r2SCAN gives δ-tungsten carbide a total magnetic moment per atom of 0.00 μ_B/atom.
r2SCAN gives orthorhombic Cs<sub>12</sub>Ag<sub>5</sub>BiAuTa<sub>5</sub>Te<sub>20</sub>Se<sub>4</sub> (F222, #22) a total magnetic moment per atom of 0.00 μ_B/atom.
r²SCAN+rVV10 predicts that PdCu2Be6 (Imma) has a total magnetic moment per atom of 0.00 μ_B/atom.
r2SCAN predicts that Zn2Be3Te5 (C2) has a total magnetic moment per atom of 0.00 μ_B/atom.
r2SCAN gives hexagonal LaPt<sub>4</sub> (P6/mmm, #191) a total magnetic moment per atom of 0.00 μ_B/atom.
r²SCAN+rVV10 gives LiCoC4O4 (P-43m) a total magnetic moment per atom of 0.00 μ_B/atom.
r²SCAN+rVV10 predicts that orthorhombic Rb<sub>2</sub>As<sub>2</sub>P (Fmmm, #69) has a total magnetic moment per atom of 0.00 μ_B/atom.
r2SCAN gives hexagonal Hf<sub>4</sub>P<sub>3</sub>N<sub>2</sub> (P6<sub>3</sub>/mmc, #194) a total magnetic moment per atom of 0.00 μ_B/atom.
r2SCAN gives tetragonal Nb<sub>3</sub>Si<sub>2</sub> (P4/mbm, #127) a total magnetic moment per atom of 0.00 μ_B/atom.
r2SCAN gives tetragonal Li<sub>2</sub>BeSiSe<sub>4</sub> (I-4, #82) a total magnetic moment per atom of 0.00 μ_B/atom.
r²SCAN+rVV10 gives tetragonal SrIn<sub>2</sub>GeN<sub>4</sub> (I-42m, #121) a total magnetic moment per atom of 0.00 μ_B/atom.
r2SCAN predicts that hexagonal Rb<sub>2</sub>B<sub>3</sub>C<sub>22</sub> (P-62m, #189) has a total magnetic moment per atom of 0.00 μ_B/atom.
PBE0 predicts that cubic Ba<sub>2</sub>GaTaO<sub>6</sub> (Fm-3m, #225) has a total magnetic moment per atom of 0.00 μ_B/atom.
PBEsol predicts that tetragonal MgZn<sub>2</sub>Te<sub>3</sub>O<sub>12</sub> (P4/m, #83) has a total magnetic moment per atom of 0.00 μ_B/atom.
r2SCAN gives tetragonal ScPt<sub>5</sub>Te<sub>2</sub> (I4/mmm, #139) a total magnetic moment per atom of 0.00 μ_B/atom.
r2SCAN gives rhombohedral Rb<sub>10</sub>LaIr<sub>9</sub>O<sub>30</sub> (R-3m, #166) (remark: the magnetic order is undecided) a total magnetic moment per atom of 0.00 μ_B/atom.
r2SCAN gives monoclinic lithium metaplumbate (C2/m, #12) a total magnetic moment per atom of 0.00 μ_B/atom.
r²SCAN+rVV10 gives cubic Li<sub>2</sub>PtSn (F-43m, #216) a total magnetic moment per atom of 0.00 μ_B/atom.
r2SCAN gives cubic InAlF<sub>6</sub> (Fm-3m, #225) a total magnetic moment per atom of 0.00 μ_B/atom.
r2SCAN predicts that tetragonal B<sub>9</sub>C<sub>3</sub>N<sub>8</sub> (P-4m2, #115) has a total magnetic moment per atom of 0.00 μ_B/atom.
r²SCAN+rVV10 predicts that trigonal thorium oxyfluoride (P-3c1, #165) has a total magnetic moment per atom of 0.00 μ_B/atom.
r2SCAN predicts that rhombohedral Ti<sub>3</sub>WC<sub>4</sub> (R-3m, #166) has a total magnetic moment per atom of 0.00 μ_B/atom.
r2SCAN gives monoclinic BaAlSiO<sub>4</sub>F (P2<sub>1</sub>/c, #14) a total magnetic moment per atom of 0.00 μ_B/atom.
r2SCAN predicts that tetragonal magnesium silicon phosphide (P4<sub>1</sub>2<sub>1</sub>2, #92) has a total magnetic moment per atom of 0.00 μ_B/atom.
r²SCAN+rVV10 predicts that tetragonal Hf<sub>6</sub>Al<sub>3</sub>Ge<sub>7</sub>Te<sub>2</sub> (I-4m2, #119) has a total magnetic moment per atom of 0.00 μ_B/atom.
r2SCAN predicts that Tl2Zr6N5 (P-3m1) has a total magnetic moment per atom of 0.00 μ_B/atom.
r²SCAN+rVV10 gives orthorhombic La<sub>2</sub>HfTe<sub>5</sub> (Pnma, #62) a total magnetic moment per atom of 0.00 μ_B/atom.
HSE06 gives trigonal calcium pyroantimonate (P3<sub>1</sub>21, #152) a total magnetic moment per atom of 0.00 μ_B/atom.
r2SCAN predicts that Ga (Fm-3m) has a total magnetic moment per atom of 0.00 μ_B/atom.
r2SCAN predicts that hexagonal Ti<sub>2</sub>Nb<sub>3</sub>N<sub>6</sub> (P6<sub>3</sub>/mcm, #193) has a total magnetic moment per atom of 0.00 μ_B/atom.
r²SCAN+rVV10 predicts that hexagonal Sr<sub>3</sub>Ca<sub>2</sub>As<sub>3</sub> (P6<sub>3</sub>/mcm, #193) (remark: the magnetic order is undecided) has a total magnetic moment per atom of 0.12 μ_B/atom.
r²SCANh predicts that tetragonal Ag<sub>16</sub>Al<sub>8</sub>B<sub>7</sub>PSe<sub>32</sub> (P-4, #81) has a total magnetic moment per atom of 0.00 μ_B/atom.